| crystal | space group | case | method | remark | result |
|---|---|---|---|---|---|
| alpha-Bi2O5Se | - | vacant Bi site (VBi), site 4c at 0.38 0.25 0.47, in the growth that favours it most | r2SCAN+rVV10 with HSE06 band edges | further charges may be stable | defect formation energy E^f for a mid-gap Fermi level 1.44 eV |
| α-CaAlF5 | C2/c | interstitial H | r2SCAN with HSE06 band edges | - | PL FWHM (300 K, hole capture, initial charge -1) 1.17 eV |
| HoAuSn | F-43m | Au and Sn on each other's sites, charge: 0 | r2SCAN | - | ΔE for site exchange of a nearby atom pair 2.96 eV |
| BeCdSe2 | Pna21 | In atom occupying a Cd lattice site (InCd), in the growth that favours it most | r2SCAN with HSE06 band edges | - | formation energy E_f of the defect with charge +1 for a Fermi level at the top of the valence band -1.21 eV; formation energy E_f of the defect with charge -1 for a Fermi level at the top of the valence band 3.57 eV |
| alpha-quartz SiO2 | - | Mg–B complex (MgSi–BSi) | r2SCAN | the host may rearrange around B_Si–Mg_Si(+2); the host may rearrange around Mg_Si(+1); a lower state of Mg_Si(+1) may be missing | association energy (B_Si⁺ + Mg_Si⁺ → (B_Si–Mg_Si)²⁺, > 0 is attractive) 1.28 eV |
| IrYGe2 | Immm | neutral vacant Ir site (VIr), Ir-rich | r2SCAN | - | energy of formation 2.53 eV |
| Sr3TeS2 | Immm | F atom occupying a Te lattice site (FTe) | r2SCAN+rVV10 with HSE06 band edges | - | PL FWHM (300 K, hole capture, initial charge 0) 0.52 eV |
| SnZnSbAs | Cc | O atom occupying an As lattice site (OAs), in the growth that favours it most | r2SCAN+rVV10 with HSE06 band edges | - | formation energy E_f of the defect with charge +1 for a Fermi level at the top of the valence band 1.90 eV; formation energy E_f of the defect with charge 0 for a Fermi level at the top of the valence band 1.99 eV; formation energy E_f of the defect with charge -1 for a Fermi level at the top of the valence band 2.08 eV |